First-principles data

AgAl7 (No. 166), Al(i)⁰, Ag-rich environment, 32 atoms per supercell; DFT-LDA (remark: doubtful: it includes the strain energy of another functional's geometry); formation enthalpy 2.70 eV
Pb7S3SeTe3 (No. 8), Pb(S)⁰ (site 3 of 3), relative to the pure elements, supercell of 42 atoms; r2SCAN+rVV10 (remark: doubtful: it includes the strain energy of another functional's geometry); formation enthalpy 3.05 eV
La6IrCoPt2 (No. 146), La(Pt)⁰ (next to 1 Ir and 6 La), relative to the pure elements, supercell of 30 atoms; HSE06 hybrid DFT (remark: doubtful: it includes the strain energy of another functional's geometry); formation enthalpy 3.64 eV
WMo8 (No. 139), W(Mo)⁰ (next to 8 Mo), W-rich environment, 27 atoms per supercell; r2SCAN meta-GGA; formation enthalpy 0.00 eV
CuSnSb2 (I-42d), neutral Cu vacancy, 32-atom cell, from the pure elements; HSE06 hybrid DFT (remark: doubtful: it includes the strain energy of another functional's geometry); formation enthalpy 0.76 eV
SnGe5Si8 (No. 160), Sn(Ge)⁰ (site 1 of 5), relative to the pure elements, supercell of 42 atoms; DFT (PBEsol); formation enthalpy 0.41 eV
In4GaTe3Se2 (No. 8), Vac(Te)⁰ (site 2 of 3), relative to the pure elements, supercell of 30 atoms; DFT (PBEsol); formation enthalpy 1.18 eV
Cd3Hg4ZnTe8 (No. 6), Te(Hg)⁰ (site 2 of 4), relative to the pure elements, supercell of 32 atoms; SCAN+rVV10 (remark: doubtful: it includes the strain energy of another functional's geometry); formation enthalpy 1.35 eV
Ti3Ta2Nb2Ru7 (No. 6), Vac(Ru)⁰ (site 3 of 7), relative to the pure elements, supercell of 28 atoms; DFT (PBEsol); formation enthalpy 2.33 eV
InSeS (No. 14), H(i)⁰, relative to the pure elements, supercell of 24 atoms; r2SCAN+D3(BJ)-ATM; formation enthalpy 0.64 eV
RaThN2 (No. 194), Vac(Ra)⁰, relative to the pure elements, supercell of 32 atoms; r2SCAN meta-GGA; formation enthalpy 3.24 eV
Al6P2As3Sb (No. 6), Al(Sb)⁰, relative to the pure elements, supercell of 72 atoms; SevenNet-0 (machine-learned potential); formation enthalpy 1.50 eV
Hf3W3C4Si2 (No. 156), Vac(Hf)⁰ (site 3 of 3), relative to the pure elements, supercell of 48 atoms; r2SCAN meta-GGA (remark: doubtful: the cells may differ in a second way, such as a distortion that only some of them made, so their differences needn't come from the stated change); formation enthalpy 6.13 eV
Ge6SSe3Te2 (No. 1), S(i)⁰, relative to the pure elements, supercell of 36 atoms; DFT-LDA (remark: doubtful: it includes the strain energy of another functional's geometry); formation enthalpy 0.97 eV
Ba2Au4ZnGe3 (P-4m2), neutral Zn-on-Au antisite (site 2 of 3), 30-atom cell, from the pure elements; HSE06 hybrid DFT (remark: doubtful: it includes the strain energy of another functional's geometry); formation enthalpy 0.09 eV
Ti2AlSn (No. 123), Xe(i)⁰, relative to the pure elements, supercell of 32 atoms; HSE06 hybrid DFT (remark: doubtful: it includes the strain energy of another functional's geometry); formation enthalpy 9.45 eV
CrNi6Sb (No. 123), Vac(Ni)⁰ (next to 4 Cr and 8 Ni), relative to the pure elements, supercell of 32 atoms; r2SCAN meta-GGA; formation enthalpy 1.99 eV
Hf5AlSn2 (No. 15), Vac(Hf)⁰ (6-fold site), relative to the pure elements, supercell of 32 atoms; r2SCAN meta-GGA; formation enthalpy 2.09 eV
Mo3VS3Te5 (P1), neutral S interstitial, 24-atom cell, from the pure elements; rMS-RPBEl (remark: doubtful: it includes the strain energy of another functional's geometry); formation enthalpy 1.29 eV
AuCu3Sn4 (No. 164), Vac(Cu)⁰ (site 3 of 4), relative to the pure elements, supercell of 48 atoms; HSE06 hybrid DFT (remark: doubtful: it includes the strain energy of another functional's geometry); formation enthalpy 0.40 eV
Ga2B4As3Sb3 (No. 156), Vac(Sb)⁰ (site 3 of 3), relative to the pure elements, supercell of 36 atoms; DFT (PBEsol) (remark: doubtful); formation enthalpy 1.83 eV
CsSbCl6 (No. 148), Vac(Cl)⁰, relative to the pure elements, supercell of 32 atoms; DFT (PBEsol); formation enthalpy 1.25 eV
Ta4MoSe10 (No. 8), Vac(Ta)⁰ (site 1 of 4), relative to the pure elements, supercell of 45 atoms; r2SCAN meta-GGA (remark: doubtful: it includes the strain energy of another functional's geometry); formation enthalpy 4.47 eV
Y3AlO (No. 221), Vac(O)⁰, relative to the pure elements, supercell of 40 atoms; MACE-MPA-0 (machine-learned potential); formation enthalpy 6.73 eV
SnSi6 (C2/m), neutral H interstitial, 42-atom cell, Si-rich; DFT (PBEsol); formation enthalpy 1.20 eV
Zr6B2CS3 (P-1), neutral S vacancy (site 1 of 2), 36-atom cell, from the pure elements; r2SCAN+SOC (remark: doubtful: it includes the strain energy of another functional's geometry); formation enthalpy 3.94 eV
Sr2FeO3 (No. 71), Vac(Fe)⁰, relative to the pure elements, supercell of 30 atoms; HSE06 hybrid DFT (remark: doubtful: it includes the strain energy of another functional's geometry); formation enthalpy 1.80 eV
Cd4Se3Te (P-4m2), neutral Te-on-Se antisite (site 2 of 2), 32-atom cell, from the pure elements; HSE06 hybrid DFT; formation enthalpy 0.42 eV
Pm2O3 (No. 164), Vac(O)⁰ (4-fold site), O-rich environment, 30 atoms per supercell; DFT (PBEsol); formation enthalpy 6.51 eV
CaIr4Si2 (No. 136), Vac(Ir)⁰, relative to the pure elements, supercell of 28 atoms; r2SCAN meta-GGA; formation enthalpy 1.85 eV
InGa6AlSb8 (No. 1), Vac(Ga)⁰ (site 1 of 6), relative to the pure elements, supercell of 32 atoms; DFT (PBEsol) (remark: doubtful); formation enthalpy 1.76 eV
LaIrAl6 (No. 123), Al(i)⁰, relative to the pure elements, supercell of 32 atoms; HSE06 hybrid DFT (remark: doubtful: it includes the strain energy of another functional's geometry); formation enthalpy 0.57 eV